## Al5InAs3Sb3 in P3m1, neutral Al on the Sb site (site 3 of 3), 36-atom cell, from the pure elements
GAM results
energy of formation: 3.11 eV